Calculated properties

| crystal | system | theory | 3D migration barrier [eV] |
|---|---|---|---|
| diamond-cubic C | diffusion of interstitial sodium, singly positive | r2SCAN | 2.00 |